Calculated properties

| crystal | space group | system | method | remark | surface formation energy [J/m²] |
|---|---|---|---|---|---|
| FeCo5Ga2 | I4/mmm | (001) surface | DFT (r2SCAN) | - | 2.1 |
| HfZr3O8 (11-1) surface | P1, #1 | - | DFT (r2SCAN) | - | 1.4 |
| InB3O6 (10-1) surface | C2, #5 | - | DFT (r2SCAN) | - | 0.8 |
| La2Pd4Ga3 (011) surface | Cmce, #64 | - | DFT (r2SCAN) | - | 1.1 |
| CeCoGa (001) surface | C2/m, #12 | no spin | DFT (r2SCAN) | - | 1.2 |
| wurtzite-derived Zn2SbN3 | Cmc21 | (001) surface | DFT (r2SCAN) | may be polar | 1.4 |
| ScSnO2 (01-12) surface | R-3m, #166 | - | r²SCAN+rVV10 | - | 1.0 |
| PdBi (21-30) surface | P63/mmc, #194 | - | r²SCAN+rVV10 | - | 1.0 |
| Sc3MgC (310) surface | Pm-3m, #221 | - | DFT (LDA) | - | 1.5 |
| Cd2SnS4 (100) surface | I-42m, #121 | - | DFT (r2SCAN) | - | 0.4 |
| Ti6Ga2N (201) surface | P4/mmm, #123 | - | DFT (r2SCAN) | - | 2.0 |
| MgSbF5 (010) surface | P21/c, #14 | - | DFT (r2SCAN) | - | 0.3 |